Simulation summary

Q: What does DFT-r2SCAN give for BiSb3Sc5Te (Cm)?
A: The Bi–neighbour distance averaged over the 6 closest atoms is 2.976 Å and the Sb–neighbour distance averaged over the 6 closest atoms is 2.941 Å.

Q: What does DFT-r2SCAN give for AlBiTaNbO8 (P2)?
A: The Bi–neighbour distance averaged over the 6 closest atoms is 2.298 Å and the Al–neighbour distance averaged over the 6 closest atoms is 1.986 Å.

Task: estimate the DFT-PBEsol result for Sc8BiSbSe6 (Cmmm).
Answer: Bi–neighbour distance averaged over the 6 closest atoms 2.837 Å

Task: estimate the r2SCAN+D3(BJ) result for BiSb3S2Se4 (Pm).
Answer: Bi–neighbour distance averaged over the 6 closest atoms 2.885 Å and Sb–neighbour distance averaged over the 6 closest atoms 2.866 Å

Task: estimate the DFT-HSE06 result for BiLaO4 (C2/c).
Answer: Bi–neighbour distance averaged over the 6 closest atoms 2.141 Å

Q: What does DFT-PBEsol give for Au3BiF18Sb2 (Immm)?
A: The Bi–neighbour distance averaged over the 6 closest atoms is 2.218 Å.

Q: What does DFT-r2SCAN give for Bi3SbSeTe5 (Imm2)?
A: The Bi–neighbour distance averaged over the 6 closest atoms is 3.172 Å.

Task: estimate the r2SCAN+D3(BJ) result for BiSSbSe2 (P2/m).
Answer: Bi–neighbour distance averaged over the 6 closest atoms 2.896 Å and Sb–neighbour distance averaged over the 6 closest atoms 2.854 Å

Q: What does DFT-r2SCAN give for Bi2O6ScY (P1)?
A: The Bi–neighbour distance averaged over the 6 closest atoms is 2.403 Å.

Task: estimate the DFT-r2SCAN result for As2Bi3P2SbSc8 (C2/m).
Answer: Bi–neighbour distance averaged over the 6 closest atoms 2.949 Å and Sb–neighbour distance averaged over the 6 closest atoms 2.831 Å